Calculated properties

formula & space group & system & method & remark & result \\
\hline
HgPbTe$_2$ & R$\bar{3}$m & at 3 GPa & PBEsol & - & DOS within ~0.2 eV of E$_F$ 0.344 states/eV per atom; average band velocity magnitude at E$_F$ 7.793 10⁵ m/s \\
Fe$_2$NiPd & P4/mmm & +1.5% biaxial strain in the (001) plane & vdW-DF-C09 & - & DOS within ~0.2 eV of E$_F$ 0.641 states/eV per atom; spin polarisation of the electronic states near the Fermi level -51.98 %; maximum spin magnetic moment on a single atom 2.798 Bohr magnetons \\
InKOSe & Pmm2 & +2.4% uniaxial strain along [100] & LAK & - & DOS within ~0.2 eV of E$_F$ 0.050 states/eV per atom \\
AlB$_4$Nb & Pmmm & +2.4% biaxial strain in the (100) plane, other dimensions held & PBE & - & DOS within ~0.2 eV of E$_F$ 0.234 states/eV per atom; strain energy 17.38 meV atom⁻¹; avg. in-plane stress (+ = tension) 12.34 GPa \\
CoPtTi$_2$Zr$_2$ & C2/m & -1% biaxial strain in the (100) plane & PBEsol & - & DOS within ~0.2 eV of E$_F$ 0.969 states/eV per atom; strain energy 2.535 meV atom⁻¹; avg. in-plane stress (+ = tension) -2.270 GPa \\
Cl$_3$PY$_2$ & P4/mmm & -4.5% biaxial strain in the (100) plane, other dimensions held & r²SCAN & - & DOS within ~0.2 eV of E$_F$ 0.159 states/eV per atom \\
ReRu4Ir3 & P3m1 & -1% biaxial strain in the (11-20) plane & PBEsol & - & DOS within ~0.2 eV of E$_F$ 0.736 states/eV per atom; strain energy 6.780 meV atom⁻¹; avg. in-plane stress (+ = tension) -7.869 GPa \\
Pt$_3$Se$_5$Te & P3m1 & +4.5% biaxial strain in the (0001) plane & PBE & doubtful: the average over energy may be far from the value at the Fermi level itself, and can even change the other way & DOS within ~0.2 eV of E$_F$ 0.285 states/eV per atom \\
cubic Laves phase Zn$_2$Zr & - & - & PBE & - & DOS within ~0.2 eV of E$_F$ 1.304 states/eV per atom \\
rock salt CTi & Fm$\bar{3}$m & at 5 GPa & PBEsol & - & DOS within ~0.2 eV of E$_F$ 0.148 states/eV per atom; average band velocity magnitude at E$_F$ 5.645 10⁵ m/s \\
ε-FeSi-type NiSi & - & - & rSCAN & - & DOS within ~0.2 eV of E$_F$ 0.309 states/eV per atom \\
MoReS$_4$ & P$\bar{6}$m2 & - & PW91 & - & DOS within ~0.2 eV of E$_F$ 0.580 states/eV per atom \\
Ge2Si3C3Sn2 & P3m1 & - & rSCAN & - & DOS within ~0.2 eV of E$_F$ 0.148 states/eV per atom \\
FMg$_2$MoN$_2$ & P$\bar{6}$m2 & - & PBEsol & - & DOS within ~0.2 eV of E$_F$ 0.343 states/eV per atom \\
CGeSi$_2$ & Cm & +2% uniaxial strain along [010] & r²SCAN & - & DOS within ~0.2 eV of E$_F$ 0.134 states/eV per atom \\
hexagonal NiTe & - & - & rSCAN & - & DOS within ~0.2 eV of E$_F$ 0.606 states/eV per atom; average band velocity magnitude at E$_F$ 4.905 10⁵ m/s \\
HfSe$_4$Ti & Cmmm & at 6 GPa & r²SCAN & - & DOS within ~0.2 eV of E$_F$ 0.109 states/eV per atom; enthalpy with the R$\bar{3}$m phase taken as zero -160.7 meV atom⁻¹ \\
Mn2AlBi3 & P-6m2 & at 9 GPa & LDA & - & DOS within ~0.2 eV of E$_F$ 1.011 states/eV per atom; spin polarisation of the electronic states near the Fermi level -57.04 %; maximum spin magnetic moment on a single atom 2.488 Bohr magnetons \\
C$_4$Hf$_3$W & R$\bar{3}$m & +1.2% biaxial strain in the (11-20) plane & PBE & - & DOS within ~0.2 eV of E$_F$ 0.213 states/eV per atom; strain energy 6.217 meV atom⁻¹; avg. in-plane stress (+ = tension) 6.897 GPa \\
NbO$_3$Pb & Pm$\bar{3}$m & - & PBEsol & - & DOS within ~0.2 eV of E$_F$ 0.393 states/eV per atom \\
Nb$_2$PdS$_6$ & - & nanosheet & LDA & - & DOS within ~0.2 eV of E$_F$ 0.164 states/eV per atom \\
CuIn & R-3m & - & revPBE & - & DOS within ~0.2 eV of E$_F$ 0.399 states/eV per atom \\
Co$_2$IrSi$_6$ & Immm & - & PBE & - & DOS within ~0.2 eV of E$_F$ 0.361 states/eV per atom \\
Hf$_2$N$_5$Nb$_3$ & I4/mmm & - & LDA & - & DOS within ~0.2 eV of E$_F$ 0.398 states/eV per atom \\